Simulation summary

formula; symmetry; system; functional; total-energy difference E − E_P3m1 [meV per atom]
6H-SiC; P63mc; started as P63mc; PBEsol; -0.16